Task: estimate the r2SCAN ΔSCF on HSE06 geometries result for an N atom (bonded to 1 Ge at 1.89 Å and 3 Ga at 1.91 to 1.98 Å; bonded to the added Ge; 1.6 Å into the GaN from the interface at the Ga face (0001) of GaN) at a Ga dangling bond (backed by three N) with Ge in place of the Ga (charge +1; spin moment 1 μB; 0.7 Å into the GaN from the interface at the Ga face (0001) of GaN) in a stack of SiO₂/GaN stack with interfaces on the polar GaN faces (remark: atoms' shifts narrowly missed their lab check; one small model of the interface; the mean of any spin-split line).
Answer: shift in the nitrogen 1s core-electron binding energy from its mean inside the pristine GaN 0.50 eV

Task: estimate the r2SCAN ΔSCF on r2SCAN+rVV10 geometries result for an N atom (bonded to 2 C and Hf, and to Ti of the surface; one of 3 alike) of intact adsorbed Hf(NEtMe)4 on clean (100)-oriented TiN surface (adsorbed at a surface density of 0.56 × 10¹⁴ per cm²) (remark: not checked against measurements; the hole is probably overscreened in this small cell).
Answer: core-level N 1s binding-energy shift (relative to N bonded to 2 C and Hf in gaseous Hf(NEtMe)4, after adding the adsorbate-free surface's work function) -0.86 eV and final-state (screening) part of the N 1s shift (relative to N bonded to 2 C and Hf in gaseous Hf(NEtMe)4, after adding the adsorbate-free surface's work function) -1.81 eV

Q: What does r2SCAN ΔSCF on r2SCAN+rVV10 geometries give for an N atom (bonded to 2 H and N) of intact adsorbed N2H4 on clean Si₀.₅Ge₀.₅(100)-p(2×2) with buckled dimers (adsorbed at a surface density of 0.82 × 10¹⁴ per cm²) (remark: not checked against measurements; one random arrangement of the alloy; less sure, as electrons probably drifted into a level that the hole pulls down)?
A: The N 1s binding energy shift relative to N bonded to 2 H and N in gas-phase N₂H₄ is -0.51 eV and the ΔBE_final-state(N 1s) vs. N bonded to 2 H and N in N₂H₄(g) is -2.63 eV.

Task: estimate the r2SCAN ΔSCF result for the complex formed by a Mg substitutional on Ga and a N substitutional on P (MgGa–NP) in zinc-blende GaP (F4̄3m) (charge -1, atom: N with 3 Ga at 2.00 Å and 1 Mg at 2.11 Å, part of the defect) (remark: such values missed their lab check; one k-point can split like atoms by about 0.3 eV).
Answer: N 1s core-level binding energy shift relative to substitutional N on the P site in charge state 0 -0.76 eV, initial-state contribution to the N 1s core-level shift relative to substitutional N on the P site in charge state 0 -0.95 eV and core-hole screening contribution to the N 1s binding-energy shift with respect to substitutional N_P with charge 0 0.19 eV

Task: estimate the r2SCAN ΔSCF on r2SCAN+rVV10 geometries result for an N atom (bonded to C and N) of intact adsorbed 1,2,4-triazole on amorphous SiO2 with 4.1 F per nm² (coverage 0.69 per nm²) (remark: not checked against measurements; one small patch, and a learned potential made the glass; the surface is metastable, as it has a lower form).
Answer: core-level N 1s binding-energy shift (relative to N bonded to C and N in gaseous triazole) 0.93 eV, initial-state part of the N 1s shift (relative to N bonded to C and N in gaseous triazole) 1.66 eV and final-state (screening) part of the N 1s shift (relative to N bonded to C and N in gaseous triazole) -0.73 eV

Task: estimate the r2SCAN ΔSCF on r2SCAN+rVV10 geometries result for an N atom (in C16H40N4Ta, which has no bond to the surface; bonded to C and Ta) of reacted Ta(NtBu)(NEt2)3 (turned into C16H40N4Ta (with H from the slab, with no bond to the surface)) on (0001) surface of β-Si₃N₄ with OH and NH coverages of 6.0 and 6.0 nm⁻² (adsorbed at a surface density of 0.67 × 10¹⁴ per cm²) (remark: not checked against measurements; the surface is metastable, as it has a lower form; other products may be lower).
Answer: core-level N 1s binding-energy shift (relative to N bonded to C and Ta in gaseous Ta(NtBu)(NEt2)3) 1.28 eV, initial-state part of the N 1s shift (relative to N bonded to C and Ta in gaseous Ta(NtBu)(NEt2)3) 1.89 eV and final-state (screening) part of the N 1s shift (relative to N bonded to C and Ta in gaseous Ta(NtBu)(NEt2)3) -0.61 eV

Task: estimate the PBEsol ΔSCF on r2SCAN+rVV10 geometries result for an N atom (bonded to 2 C and Sn, and to Hf of the surface; one of 2 alike) of intact adsorbed Sn(NMe2)4 on hydroxylated monoclinic HfO2(-111), with 2.3 terminal OH and 2.3 bridging OH per nm² (coverage 0.76 per nm²) (remark: not checked against measurements; at best metastable, as a reacted form is lower).
Answer: nitrogen 1s binding energy minus that of nitrogen bonded to 2 carbon atoms and one tin atom in gaseous Sn(NMe2)4 -0.21 eV

Task: estimate the PBEsol ΔSCF on HSE06 geometries result for an N atom (bonded to 1 H at 1.02 Å and 3 Ga at 1.92 to 1.95 Å; 3.2 Å from the defect's centre; 1.0 Å into the GaN from the interface at the N face (000-1) of GaN) at a Si dangling bond (backed by three N) with added OH (charge 0; 1.4 Å into the amorphous Si3N4 from the interface at the N face (000-1) of GaN) in a stack of Si₃N₄/GaN stack with interfaces on the polar GaN faces (remark: atoms' shifts narrowly missed their lab check; one small model of the interface).
Answer: change in the same atom's N 1s binding energy on introducing the defect -0.25 eV, N 1s ΔBE, initial-state part (with defect minus without, same atom) -0.27 eV and final-state term of ΔEB(N 1s) relative to the same atom in the defect-free model 0.02 eV

Task: estimate the HSE06 ΔSCF on r2SCAN+rVV10 geometries result for an N atom (in C9H17HfN2; bonded to 2 C and Hf; one of 2 alike) of the adsorbed product of the step Si-H* + HfCp(NMe2)3 → Si-Hf(C5H5)(NMe2)2* + HNMe2 on (2×1)-reconstructed Si(100) surface with each dimer atom capped by one H (adsorbed at a surface density of 0.85 × 10¹⁴ per cm²) (remark: not checked against measurements; the product may have lower forms).
Answer: N 1s core-level shift (CLS) vs. N bonded to 2 C and Hf in gas-phase CpHf(NMe2)3, averaged over 3 such atoms -0.10 eV

Task: estimate the r2SCAN ΔSCF on HSE06 geometries result for an N atom (bonded to 1 Ge at 1.80 Å and 3 Ga at 2.00 to 2.08 Å; bonded to the added Ge; 1.5 Å into the GaN from the interface at the Ga face (0001) of GaN) at a Ga dangling bond (backed by three N) with Ge in place of the Ga (charge +2; 1.3 Å into the GaN from the interface at the Ga face (0001) of GaN) in a stack of Al₂SiO₅ on (0001) GaN (remark: atoms' shifts narrowly missed their lab check; one small model of the interface).
Answer: shift in the nitrogen 1s core-electron binding energy from its mean inside the pristine GaN 1.82 eV

Q: What does r2SCAN ΔSCF on r2SCAN+rVV10 geometries give for an N atom (in a molecule with no bond to the surface; bonded to 2 C and Si) of intact adsorbed SiMe3(NEt2) on Ru(0001), with a full layer of H in fcc hollows (coverage 0.99 per nm²) (remark: not checked against measurements; at best metastable, as a reacted form is lower; the hole is probably overscreened in this small cell)?
A: The core-level N 1s binding-energy shift (relative to N bonded to 2 C and Si in gaseous SiMe3(NEt2), after adding the adsorbate-free surface's work function) is -0.78 eV and the final-state (screening) part of the N 1s shift (relative to N bonded to 2 C and Si in gaseous SiMe3(NEt2), after adding the adsorbate-free surface's work function) is -1.56 eV.

Task: estimate the PBEsol ΔSCF on r2SCAN geometries result for Zn on Ga's site next to interstitial F in wurtzite GaN (P63mc) (charge 0, atom: N with 1 F at 1.53 Å and 3 Ga at 1.94 to 2.00 Å, 1.5 Å from the defect) (remark: such values missed their lab check; less sure, as charge may have moved towards the hole).
Answer: N 1s core-level shift relative to the perfect crystal 1.61 eV

Task: estimate the HSE06 ΔSCF on r2SCAN geometries result for Sc on Al's site next to Sc on Al's site in wurtzite AlN (P63mc) (charge 0, atom: N with 2 Al at 1.85 to 1.86 Å and 2 Sc at 2.03 to 2.06 Å, 2.0 Å from the defect) (remark: such values missed their lab check).
Answer: N 1s core-level shift relative to the perfect crystal -0.55 eV

Q: What does r2SCAN ΔSCF on r2SCAN+rVV10 geometries give for an N atom (in a molecule with no bond to the surface; bonded to C and W; one of 2 alike) of intact adsorbed W(NtBu)2(NMe2)2 on hydroxylated α-Al₂O₃(0001) surface with 15.3 bridging OH groups per nm² (adsorbed at a surface density of 0.73 × 10¹⁴ per cm²) (remark: not checked against measurements)?
A: The core-level N 1s binding-energy shift (relative to N bonded to C and W in gaseous W(NtBu)2(NMe2)2) is -0.62 eV, the initial-state part of the N 1s shift (relative to N bonded to C and W in gaseous W(NtBu)2(NMe2)2) is 0.01 eV and the final-state (screening) part of the N 1s shift (relative to N bonded to C and W in gaseous W(NtBu)2(NMe2)2) is -0.63 eV.

Task: estimate the HSE06 ΔSCF result for an N atom (bonded to 3 Ga at 1.84 to 1.85 Å; 0.0 Å from the defect's centre; 1.0 Å into the Al0.25Ga0.75N from the interface at the N face (000-1) of Al0.25Ga0.75N) at an N dangling bond (backed by three Ga) (charge -1; 1.0 Å into the Al0.25Ga0.75N from the interface at the N face (000-1) of Al0.25Ga0.75N) in a stack of Si3N4 on the polar faces of Al0.25Ga0.75N (remark: atoms' shifts narrowly missed their lab check; one small model of the interface).
Answer: change in the same atom's N 1s binding energy on introducing the defect -2.44 eV

Q: What does RPBE ΔSCF on r2SCAN+rVV10 geometries give for an N atom (bonded to 2 C and Si) of intact adsorbed (di-sec-butylamino)silane on bare Cu(111) (coverage 1.14 per nm²) (remark: not checked against measurements)?
A: The core-level N 1s binding-energy shift (relative to N bonded to 2 C and Si in gaseous SiH3(NsBu2), after adding the adsorbate-free surface's work function) is -0.75 eV.

Task: estimate the HSE06 ΔSCF result for an N atom (bonded to 3 Si at 1.74 to 1.78 Å; 4.3 Å from the defect's centre; 4.5 Å into the amorphous Si3N4 from the interface) at an N vacancy (charge +1; 1.6 Å into the amorphous Si3N4 from the interface) in a stack of Si3N4 on Si(001) (remark: atoms' shifts narrowly missed their lab check; one small model of the interface).
Answer: change in the same atom's N 1s binding energy on introducing the defect 0.26 eV

Task: estimate the r2SCAN ΔSCF result for an N atom (bonded to 3 Ti at 1.93 to 2.00 Å and 1 Hf at 2.08 Å; 2.3 Å from the defect's centre; 0.7 Å outside the electrode's outer plane that the polarization points towards) at interstitial F (1.6 Å into the electrode from the electrode's outer plane that the polarization points towards) in a stack of orthorhombic Hf₀.₅Zr₀.₅O₂ sandwiched between two TiN(111) electrodes with 5.6 extra O/nm² (remark: atoms' shifts narrowly missed their lab check; one small model of the interface; the oxide has a head-to-head domain wall; includes a wider rearrangement of the stack; atoms move off their sites; the defect has rebonded away from its first site).
Answer: change in the same atom's N 1s binding energy on introducing the defect -1.62 eV

Q: What does r2SCAN ΔSCF on r2SCAN+rVV10 geometries give for an N atom (bonded to 2 C and Hf) of intact adsorbed HfCp(NMe2)3 on pristine p(2×2)-reconstructed Ge(100) with buckled dimers (adsorbed at a surface density of 0.78 × 10¹⁴ per cm²) (remark: not checked against measurements; partly dissociated, with a bond stretched by over 18%)?
A: The N 1s core-level shift (CLS) vs. N bonded to 2 C and Hf in gas-phase CpHf(NMe2)3, averaged over 3 such atoms is 0.12 eV, the initial state contribution to the N 1s XPS shift relative to N bonded to 2 C and Hf in HfCp(NMe2)3 vapour, mean of 3 such atoms is 1.74 eV and the screening contribution to the N 1s binding-energy shift relative to N bonded to 2 C and Hf in cyclopentadienyltris(dimethylamido)hafnium vapour, averaged over 3 such atoms is -1.62 eV.

Task: estimate the r2SCAN ΔSCF on r2SCAN+rVV10 geometries result for an N atom (in Cl3H2NTa; bonded to 2 H and Ta; accepting an H bond from N) of the adsorbed product of the step N-TaCl4* + NH2 → N-TaCl3(NH2)* + Cl (earlier: TaCl5 binds at N-H and loses Cl as HCl) on θ-TaN(0001), with a full layer of NH in the places of the next N (adsorbed at a surface density of 1.12 × 10¹⁴ per cm²) (remark: not checked against measurements; an idealized termination; the slab is probably too thin, so it may be 0.4 eV off; the product may have lower forms).
Answer: shift in N 1s core ionisation energy (binding energy plus adsorbate-free surface work function) relative to nitrogen attached to 3 H in NH₃ gas -4.64 eV, N 1s binding-energy shift excluding final-state relaxation, with the pre-adsorption surface work function added (reference: N bonded to 3 H in gas-phase NH₃) -0.93 eV and final-state (FS) term of the N 1s CLS (ref. N bound to 3 H in NH₃ gas, adsorbate-free surface WF added) -3.71 eV

Q: What does PBEsol ΔSCF on r2SCAN+rVV10 geometries give for an N atom (in C6H17HfN2O; bonded to 2 C and Hf; accepting an H bond from O; one of 2 alike) of the adsorbed product of the step O-Hf(NEtMe)3* + H2O → O-Hf(NEtMe)2(OH)* + HNEtMe (earlier: Hf(NEtMe)4 binds at O-H and loses NEtMe as HNEtMe) on hydroxylated hexagonal La2O3(0001), with 10.0 OH per nm² (coverage 0.83 per nm²) (remark: not checked against measurements; one of several forms of this termination; the surface is metastable, as it has a lower form; the product may have lower forms; a little less sure, as it converged slowly)?
A: The N 1s BE shift with respect to N attached to 2 C and one Hf in gas-phase tetrakis(ethylmethylamino)hafnium is -1.84 eV.

Task: estimate the all-electron r2SCAN ΔSCF on r2SCAN+rVV10 geometries result for an N atom (bonded to H and 2 C) of gaseous imidazole (one molecule in free space).
Answer: EB(N 1s) − EB(N 1s of N bonded to 3 H in gas-phase NH₃) 1.22 eV

Q: What does HSE06 ΔSCF on r2SCAN geometries give for Al on Y's site next to N on O's site in cubic Y2O3 (Ia-3) (charge +3, on the Y site with 6 O at 2.25 to 2.33 Å, atom: N with 2 O at 1.48 to 1.51 Å, 1 Al at 1.91 Å and 2 Y at 2.65 to 2.88 Å, part of the defect) (remark: such values missed their lab check)?
A: The N 1s core-level binding energy shift relative to substitutional N on the O site in charge state -1 is 7.72 eV.

Q: What does HSE06 ΔSCF on r2SCAN geometries give for B on N's site next to O on N's site in h-BN (P63/mmc) (at the measured lattice, charge -1, atom: N with 3 B at 1.42 to 1.53 Å, 2.8 Å from the defect) (remark: such values missed their lab check)?
A: The N 1s core-level shift relative to the perfect crystal is -1.86 eV.